Computed values

With r2SCAN+U, we obtain for Cu2CdPtO4 [No. 65] a calculated VBM–CBM gap of 0.7 eV.

With Boltzmann equation in PET-OMat, on a structure that the potential relaxed and DFT didn't, we obtain for NiTeO3 [Pnma] (temperature: 300) a relative coherence contribution to the lattice thermal conductivity at 300 K (BTE, machine-learned potential) of 10.18 %, a 4ph share of the total scattering rate of heat-carrying phonons at 300 K (phonon BTE with an ML potential) of 6.1 %, a MFP below which phonons contribute 50% of κ_lat at 300 K (ML potential, BTE) of 20.6 nm, an a-axis lattice thermal conductivity at 300 K (BTE, machine-learned potential) of 3.39 W/m·K, a lattice thermal conductivity along the b axis at 300 K from the Boltzmann transport equation with a machine-learning potential of 3.85 W/m·K and a lattice thermal conductivity along the c axis at 300 K (BTE, MLIP) of 3.67 W/m·K.